DFT results

- orthorhombic LiNi$_{2}$Y$_{6}$ (#71): PBEsol D$_{calc}$ 4.99 g/cm³, energy relative to competing phases 27 meV per atom, DOS at E$_{F}$ 1.29 per eV per atom
- orthorhombic Cd$_{2}$MgS$_{3}$ (#36): r2SCAN D$_{calc}$ 3.91 g/cm³, energy relative to competing phases 8 meV per atom, cohesive energy 3.21 eV atom⁻¹
- hexagonal C$_{2}$MoTi (#194): r2SCAN D$_{calc}$ 6.91 g/cm³, energy relative to competing phases -5 meV per atom, cohesive energy 7.01 eV atom⁻¹, DOS at E$_{F}$ 0.08 per eV per atom
- BaPo (Fm-3m): r2SCAN+rVV10 D$_{calc}$ 6.30 g/cm³, energy relative to competing phases -278 meV per atom, cohesive energy 4.20 eV atom⁻¹; vs measured: density 6.3 g/cm³ (halite type)
- monoclinic CaCu$_{6}$Ge$_{2}$ (#12): r2SCAN D$_{calc}$ 6.71 g/cm³, cohesive energy 3.80 eV atom⁻¹, DOS at E$_{F}$ 0.34 per eV per atom
- Mg2SnSiP4 (I-4): r2SCAN D$_{calc}$ 2.89 g/cm³, energy relative to competing phases 4 meV per atom, cohesive energy 3.58 eV atom⁻¹
- trigonal Ca$_{2}$O$_{3}$Ra (#164): r2SCAN D$_{calc}$ 5.89 g/cm³, energy relative to competing phases 131 meV per atom, cohesive energy 5.22 eV atom⁻¹
- cubic Mo$_{7}$Ti (#229): r2SCAN D$_{calc}$ 9.59 g/cm³, energy relative to competing phases 4 meV per atom, cohesive energy 5.60 eV atom⁻¹, DOS at E$_{F}$ 0.47 per eV per atom